LDA gives the point defect Cd_Ge⁰ in Cd₂GeSe₄ (space group I-4) (vs. pure elements, 35 atoms/cell) (remark: doubtful: it includes the strain energy of another functional's geometry) a formation enthalpy of 1.62 eV.
PET-OMat-S (machine-learned potential) predicts that Al₄NiCuPt₄Ru₆ (space group I4/mmm) has a polycrystalline shear modulus in the Voigt-Reuss-Hill approximation of 105.6 GPa, an aggregate Young's modulus Y (VRH) of 270.7 GPa, a Γ-point frequency of the computational cell's topmost phonon branch of 360.0 cm^-1, an E_mix (ref. Ru₃Pt₂NiAl₂ and Ru₃Pt₂CuAl₂, both P4/mmm) of -1.105 meV/atom, a ν_H of 0.282 and a polycrystalline longitudinal sound velocity of 5.366 km s⁻¹.
GAM gives a Cu₃AsSe₄(110) slab (space group Pmn2₁) (10.1 Å thick film) (remark: doubtful: it includes the strain energy of another functional's geometry) a surface energy of 0.19 J/m².
LDA predicts that a neutral Zr vacancy (20-fold site) in ZrCuAl2 (space group C2/m) (36-atom cell, from the pure elements) (remark: doubtful: it includes the strain energy of another functional's geometry) has a formation enthalpy of 3.58 eV.
PBEsol gives the (110) surface plane of Co-Pt compound Co₂Pt (space group I4/mmm) (7.4 Å thick film) a D(E) averaged from about 0.2 eV below to about 0.2 eV above E_F of 1.137 states/eV per atom, a spin polarization near the Fermi level of -61.42 % and a maximum site-projected spin moment of 1.940 μB.
PBEsol predicts that the point defect Pd_Ir (13-fold site) in Ti-Mn-Ir compound Ti₅MnIr₆ (space group Immm) (1 out of 12) has a D(E) averaged from about 0.4 eV below to about 0.4 eV above E_F of 0.631 states/eV per atom, a spin polarization near the Fermi level of -4.27 %, a total magnetic moment per cell of 2.754 μB and a maximum site-projected spin moment of 2.182 μB.
HSE06 predicts that the point defect Sr_La in LaSc₃O₆ (lanthanum scandium oxide) (space group R3) (1 out of 4) has a theoretical largest gap near E_F of 5.880 eV, a theoretical E_gap (HOMO-LUMO) of 0.000 eV, a total magnetic moment per cell of 1 μB and a maximum site-projected spin moment of 0.114 μB.
r2SCAN predicts that the point defect V_Hf⁰ (13-fold site) in Hf₆IrSb₂ (hafnium iridium antimonide) (space group P31m) (vs. pure elements, 27 atoms/cell) has a formation enthalpy of 2.52 eV.
MACE-MPA-0 (machine-learned potential) gives a Hf₃C₂O(100) slab (space group C2/m) (4.9 Å thick film) a surface energy of 2.32 J/m².
MS-B86bl gives the point defect Hf_Ti⁰ in ordered Hf₀.₅Ti₀.₅Mn₂ (space group F-43m) (vs. pure elements, 24 atoms/cell) (remark: doubtful: it includes the strain energy of another functional's geometry) a formation enthalpy of -0.03 eV.
PBEsol gives the point defect V_Ge⁰ in La₈Ge₃AsTe₄ (space group R-3m) (vs. pure elements, 32 atoms/cell) a formation enthalpy of 2.50 eV.
MACE-MPA-0 (machine-learned potential) predicts that the point defect Ge_Al in W-Zn-Al compound WZnAl₂ (space group I4/mmm) (1 out of 18) has a substitution energy of 0.48 eV.